{"compound": "amorphous Ir65B35", "system": "melt-quenched", "method": "r2SCAN on PBEsol geometries", "remark": "a learned potential made the glass", "density of states at the Fermi level [states/(eV atom)]": 0.59}